substrate-free ZrO2 film 6 cation layers thick, cut parallel to the (111) plane of the monoclinic P21/c crystal, clean surfaces, 1 Sr substituting for Zr and 1 O vacancy per 49 Å² cell, dopants in the central layers by r2SCAN+rVV10 (remark: not checked against measurements) → site-averaged strontium effective coordination number 6.2, average Sr–ligand distance in the first coordination shell 2.453 Å, ⟨q_Bader⟩ of Sr 1.60 e, distance from the O vacancy to the nearest Sr atom 1.67 Å, mean change in the vectors of bonds distant from the dopant sites 0.05 Å